Simulation summary

| compound | symmetry | method | mean interlayer d-spacing [Å] |
|---|---|---|---|
| BiSc2SbTe6 | Pm | r²SCAN+D3(BJ) | 10.23 |
| ordered W0.5Mo0.5S1.5Se0.5 | C2/m | r²SCAN+D3(BJ) | 6.300 |
| ordered Sn0.6Ge0.4Se2 | C2/m | r²SCAN+D3(BJ) | 6.190 |
| ReMo2S4Se2 | Cm | r²SCAN+D3(BJ) | 6.219 |
| Sn2VS4Se2 | C2/m | r²SCAN+D3(BJ) | 5.952 |
| CdGeBr4 | C2/m | r²SCAN+rVV10 | 6.307 |
| LiScI4 | C2/m | HSE06+D3 | 7.012 |
| MnTe2S6 | C2/m | r²SCAN+rVV10 | 5.809 |
| Sn2TaS6 | C2/m | r²SCAN+D3(BJ) | 5.860 |
| ScSbSe2Te | Cm | r²SCAN+D3(BJ) | 9.833 |
| ordered Hf0.5Ti0.5Se1.75Te0.25 | Pm | r²SCAN+D3(BJ) | 6.241 |
| HfZrS2Te2 | P2/m | r²SCAN+D3(BJ) | 6.496 |
| Sn2S3Se | C2/m | HSE06+D3 | 6.201 |
| CoC4N2H8O4 | C2/m | HSE06+D3 | 4.116 |
| Bi2Sb4Se4Te5 | Cm | r²SCAN+D3(BJ) | 10.10 |
| SnTeS4 | C2/m | HSE06+D3 | 6.125 |
| CoAsO4 | C2/m | HSE06+D3 | 4.619 |
| Sb2CrS6 | C2/m | r²SCAN+rVV10 | 5.857 |
| ordered W0.2Mo0.8S0.8Se1.2 | Cm | r²SCAN+D3(BJ) | 6.420 |
| VZrSe4 | P2/m | rVV10 | 6.088 |
| PtTeSe4 | C2/m | rVV10 | 5.330 |
| ordered MoSe1.5Te0.5 | P2/m | HSE06+D3 | 6.715 |
| ordered MoSSe0.5Te0.5 | C2/m | HSE06+D3 | 6.687 |
| PtSnSe4 | C2/m | r²SCAN+rVV10 | 5.926 |